Crystal	Symmetry	System	Theory	Remark	Surface energy per unit area [J/m²]	observed
rhombohedral NiGe (11-20)	R-3m	9.8 Å slab	DFT (PBEsol)	-	0.96	-
tetragonal AlCoRuNb (110)	P4mm	6.5 Å slab	r2SCAN meta-GGA	doubtful: it includes the strain energy of another functional's geometry	1.97	-
Li2AuP	P63/mmc	(0001) surface, 3.9 Å film	DFT (PBEsol)	doubtful: it includes the strain energy of another functional's geometry	0.45	-
akimotoite (MgSiO3)	-	(10-11) surface plane, 8.0 Å slab	PBE+D3(BJ)	-	2.22	-
wurtzite ZnO (10-10)	-	5.7 Å slab	PET-OMAD-S (machine-learned potential)	-	0.92	-
LaMnRuSi2	I-4m2	(100) surface, 6.1 Å film	DFT (PBEsol)	-	2.00	-
cubic PtMnAs (110)	F-43m	8.4 Å slab	DFT (PBE)	doubtful: it includes the strain energy of another functional's geometry	1.03	-
hexagonal WO3	P6/mmm	(11-20) surface, 12.4 Å film	PET-OMAD-S (machine-learned potential)	-	1.35	-
trigonal Y2GdN3 (11-20)	P-3m1	5.2 Å slab	DFT (PBEsol)	-	2.57	-
monoclinic LiNaO4 (110)	P2/m	10.2 Å slab	MACE-MPA-0 (machine-learned potential)	-	0.18	-
rhombohedral Si2CGe (11-20)	R3m	10.0 Å slab	DFT (PBEsol)	-	0.55	-
monoclinic CaBa2B2O6 (100)	C2/m	12.6 Å slab	PBE+D3(BJ)	doubtful: it includes the strain energy of another functional's geometry	1.17	-
monoclinic Al2In2PAs3 (010)	Cm	6.2 Å slab	PET-MAD-S 1.6+D3(BJ) (machine-learned potential)	-	0.90	-
monoclinic AlMo2Li3O6 (100)	C2/m	9.0 Å slab	DFT (PBE)	doubtful: it includes the strain energy of another functional's geometry	2.22	-
tetragonal AlIn2P3 (100)	I-4m2	6.1 Å slab	DFT (PBEsol)	-	0.84	-
alpha-cristobalite GeO2	P41212	(001) surface, 11.0 Å film	r²SCAN+rVV10	doubtful: it includes the strain energy of another functional's geometry	1.74	-
monoclinic AlInB2Sb4 (010)	Cm	6.1 Å slab	r2SCAN meta-GGA	doubtful: it includes the strain energy of another functional's geometry	0.32	-
LaNiC2	Amm2	(010) surface, 6.9 Å film	DFT (PBE)	-	1.55	-
TiPdZn2	P4/mmm	(110) surface, 4.2 Å film	DFT (PBE)	doubtful: it includes the strain energy of another functional's geometry	1.24	-
InAl2As3	P3m1	(11-20) surface, 8.2 Å film	PET-OMAD-S (machine-learned potential)	-	0.64	-
trigonal Ga2InScO6 (10-10)	P-3m1	8.6 Å slab	DFT (PBE)	doubtful: it includes the strain energy of another functional's geometry	0.95	-
rock-salt ZrN (001)	Fm-3m	6.8 Å slab	PET-MAD-S 1.6 (machine-learned potential)	-	1.44	-
rhombohedral PdCo (10-10)	R-3m	5.4 Å slab	MACE-MPA-0 (machine-learned potential)	-	1.67	-
rock-salt LuSe (110)	Fm-3m	15.9 Å slab	DFT (PBE)	-	0.83	-
Pt3In5Ga	I-4m2	(100) surface, 4.5 Å film	PET-OMat-S (machine-learned potential)	-	0.70	-
rock-salt LuN (001)	-	11.9 Å slab	DFT (PBE)	-	1.15	-
dhcp Al (10-10)	-	12.4 Å slab	MEAM (force field)	-	0.65	Al (fcc, Fm-3m): mean surface energy = 1.14 J/m²
HfCoNiSi2	I-4m2	(100) surface, 5.6 Å film	PET-OMat-S (machine-learned potential)	-	2.23	-
tetragonal Al2Ru (100)	I4/mmm	7.9 Å slab	TPSS	doubtful: it includes the strain energy of another functional's geometry	2.73	-
tetragonal WTa4C5 (100)	I4/m	7.1 Å slab	DFT (PBE)	-	2.02	-
TaWN2	P3m1	(11-20) surface, 7.6 Å film	PET-OMat-S (machine-learned potential)	-	1.08	-
orthorhombic NbZrHfN3 (010)	Imm2	4.5 Å slab	DFT-LDA	doubtful: it includes the strain energy of another functional's geometry	1.90	-